Calculated properties

Task: estimate the r2SCAN+rVV10 result for AgMg(110) in contact with rhombohedral oxyfluoride-type YOF(0001).
Answer: spacing 2.12 Å